With r²SCAN, we obtain for CaCuBi in #129 a bulk modulus K of 50 GPa.
Calculations on La₂YGa₆ in #166 with HSE yield a bulk modulus K of 74 GPa.
Calculations on Ta₅MoSi₈ in #38 with MACE-MPA-0 (machine-learned potential) yield a bulk modulus K of 202 GPa.
Calculations on ordered MgSe₀.₅S₀.₅ in #42 with HSE yield a bulk modulus K of 40 GPa.
Calculations on Nb₈Ta₃AlMo₄ in #221 with PET-OMat-S (machine-learned potential) yield a bulk modulus K of 187 GPa.
Calculations on Fe₄Co₅Al₃ in #44 with GGA-PBEsol yield a bulk modulus K of 212 GPa.
Calculations on SrGeS₃ in #221 with GGA-PBEsol yield a bulk modulus K of 70 GPa.
Calculations on NaCaCoH6 in F-43m with GGA-PBEsol yield a bulk modulus K of 47 GPa.
With PET-OMAD-S (machine-learned potential), we obtain for CaAuAgIn in #216 a bulk modulus K of 69 GPa.
With SevenNet-0 (machine-learned potential), we obtain for Ba2NiZn in R3m a bulk modulus K of 15 GPa.
With PET-OMat-S (machine-learned potential), we obtain for SrMnNiGe2 in I-4m2 a bulk modulus K of 57 GPa.
Calculations on Al₃AsSb₂ in #186 with PET-MAD-S 1.6 (machine-learned potential) yield a bulk modulus K of 56 GPa.
Calculations on MgLi2SiSe2S2 in C2 with optB88-vdW yield a bulk modulus K of 41 GPa.
With GGA-PBEsol, we obtain for Mg2PbSnTe4 in P2/m a bulk modulus K of 48 GPa.
Calculations on iron(II) tantalate (FeTa₂O₆) in #12 with MACE-MPA-0 (machine-learned potential) yield a bulk modulus K of 104 GPa.
Calculations on TiTaGe in #189 with MACE-MPA-0 (machine-learned potential) yield a bulk modulus K of 195 GPa.
Calculations on dinickel silicide (Ni₂Si) in #189 with MACE-MPA-0 (machine-learned potential) yield a bulk modulus K of 194 GPa. Measurements on Ni2Si (Pbnm, Pnma) find a bulk modulus of 147 GPa (third-order Birch-Murnaghan fit to 75 GPa, X-ray diffraction).
Calculations on NiSiP₂ in #156 with GGA-PBEsol yield a bulk modulus K of 115 GPa.
Calculations on PbCd₇S₈ in #38 with GGA-PBEsol yield a bulk modulus K of 57 GPa.
Calculations on La₂RhNiB₂N₂ in #115 with MACE-MPA-0 (machine-learned potential) yield a bulk modulus K of 124 GPa.
Calculations on LiGeBiTe₃ in #156 with PET-OMat-S (machine-learned potential) yield a bulk modulus K of 30 GPa.
With GGA-PBEsol, we obtain for Nb₂ZrVB₃ in #8 a bulk modulus K of 178 GPa.
Calculations on In₂Al₃As₄Sb in #44 with PET-OMat-S+D3(BJ) (machine-learned potential) yield a bulk modulus K of 61 GPa.
Calculations on Sc₃HfSn₂C₂ in #156 with GGA-PBEsol yield a bulk modulus K of 111 GPa.